Calculated properties

PBEsol+D3(BJ) predicts that trigonal ordered PbBe2S1.5Se1.5 (P3m1) (same cell size and shape as Hg2Be4S3Se3) (remark: doubtful: the gap is so narrow that the bands may be crossed or inverted) has a calculated bandgap of 0.07 eV.

vdW-DF-cx gives β-YAl3 a calculated bandgap of 0.00 eV.

GW (G₀W₀@r2SCAN) predicts that rhombohedral ZnSiN2 (R3m) has a calculated bandgap of 2.25 eV.

HSEsol gives tetragonal SrHfN2 (P4/nmm) a calculated bandgap of 2.47 eV.